| formula | symmetry | method | largest spin moment on one atom [μB] |
|---|---|---|---|
| Zn2FePd3 | P4/mmm | HSEsol | 3.506 |